Crystal; Space group; System; Method; Result; expt.
K (elemental potassium); #225; -; PET-OMAD-S (machine-learned potential); "isotropic shear modulus μ (Hill approximation) 1.09 GPa; Hill-averaged Young's modulus 2.95 GPa; energy relative to bcc -1.24 meV per atom; Poisson's ratio from the Hill-averaged bulk and shear moduli 0.346"; "K (Im-3m): Young's modulus = 3.4 GPa; K (bcc, Im-3m): Poisson's ratio = 0.35 (polycrystal, derived from measured elastic moduli); K (phase not stated): shear modulus = 1.3 GPa (90 K, low reliability)"
MoSi2-type OsAl2; -; -; DFT-PBEsol; "isotropic shear modulus μ (Hill approximation) 150.5 GPa; Hill-averaged Young's modulus 361.1 GPa; second-order elastic constant C11 345.3 GPa; second-order elastic constant C12 134.5 GPa; second-order elastic constant C13 122.6 GPa"; -
CuAu-ordered GaAlN2; P-4m2; -; DFT-PBEsol; "isotropic shear modulus μ (Hill approximation) 111.2 GPa; Hill-averaged Young's modulus 280.5 GPa; second-order elastic constant C11 383.4 GPa; second-order elastic constant C12 53.27 GPa; second-order elastic constant C13 153.7 GPa"; -
Mg8Sn3Si; #221; -; PET-OMAD-S (machine-learned potential); "isotropic shear modulus μ (Hill approximation) 26.36 GPa; Hill-averaged Young's modulus 65.06 GPa; highest Γ-point phonon frequency of the simulation cell 280.9 cm-1; ΔE_mix vs. Fm-3m Mg2Si and Fm-3m Mg2Sn 11.22 meV per atom; Poisson's ratio from the Hill-averaged bulk and shear moduli 0.234; polycrystalline longitudinal elastic wave velocity vl 4.807 km/s"; -
α-Zr2N2S; -; +3% biaxial strain in the (0001) plane; DFT-PBEsol; "isotropic shear modulus μ (Hill approximation) 77.92 GPa; Hill-averaged Young's modulus 197.3 GPa; second-order elastic constant C11 235.3 GPa; second-order elastic constant C12 100.5 GPa; second-order elastic constant C13 90.20 GPa"; -
Ge (germanium); -; at 4.5 GPa; DFT-PBEsol; "isotropic shear modulus μ (Hill approximation) 52.22 GPa; Hill-averaged Young's modulus 130.9 GPa; second-order elastic constant C11 138.1 GPa; second-order elastic constant C12 63.75 GPa; second-order elastic constant C44 65.61 GPa"; "Ge (Fd-3m): shear modulus = 54.5 GPa (isotropic aggregate from single-crystal elastic data), Young's modulus = 131.6 GPa (isotropic aggregate from single-crystal elastic constants); Ge (Fd-3m) at ambient pressure: C11 = 131.5 GPa (298 K), C12 = 49.23 GPa, C44 = 67.3 GPa (single crystal, 298 K)"
In3AlP4; #156; -; PET-OMAD-S (machine-learned potential); "isotropic shear modulus μ (Hill approximation) 31.99 GPa; Hill-averaged Young's modulus 83.12 GPa; second-order elastic constant C11 113.9 GPa; second-order elastic constant C12 51.27 GPa; second-order elastic constant C13 39.54 GPa; second-order elastic constant C33 132.9 GPa"; -
Hf2CO; #164; -; SevenNet-0 (machine-learned potential); "isotropic shear modulus μ (Hill approximation) 70.22 GPa; Hill-averaged Young's modulus 186.9 GPa; second-order elastic constant C11 311.5 GPa; second-order elastic constant C12 144.8 GPa; second-order elastic constant C13 116.8 GPa; second-order elastic constant C33 282.9 GPa"; -